Formula & Symmetry & Theory & Remark & Maximum zone-center phonon frequency (no LO-TO splitting) [1/cm] \\
\hline
zinc tin nitride & R3m, No. 160 & PET-MAD-S 1.6 (machine-learned potential) & without LO-TO splitting & 658 \\
lead(II) pyrophosphate & C2/m, No. 12 & PBEsol & without LO-TO splitting & 1037 \\
monoclinic Rb3KZn2Pb2 & Pm, #6 & PET-OMAD-S (machine-learned potential) & without LO-TO splitting & 203 \\
scandium lead oxide Sc$_3$PbO & Pm$\bar{3}$m, No. 221 & PBEsol & without LO-TO splitting & 432 \\
Y2FePt3Si4 & P-4m2 & PBEsol & without LO-TO splitting & 425 \\
potassium monoxide & Pnma, No. 62 & PBEsol & without LO-TO splitting & 318 \\
Nb-Zn compound Nb$_3$Zn$_2$ & I4/mmm, No. 139 & PET-MAD-S 1.6 (machine-learned potential) & without LO-TO splitting & 215 \\
Nb$_4$Si$_2$BC & P312, No. 149 & MACE-MPA-0 (machine-learned potential) & without LO-TO splitting & 557 \\